Calculated properties

formula, case, method, "dTS(Rh-C), breaking bond [Å]", "magnitude of the imaginary vibrational wavenumber at the saddle point, slab kept rigid [cm-1]", net Bader charge on the adsorbate in the activated complex [e], "ZPE correction to Ea,fwd [eV]"
reaction Rh(acac)(CO)2* → Rh(acac)(CO)* + CO* on Rh(111) precovered with 10.2 H per nm², "1.57 nm² cell, acac: acetylacetonate", rev-vdW-DF2, 3.05, 114, -0.18, -0.02
the reaction Rh(C2H4)* → Rh* + C2H4* on Al/Rh-terminated RhAl(110), -, rev-vdW-DF2, 2.23, 88, -0.99, -0.05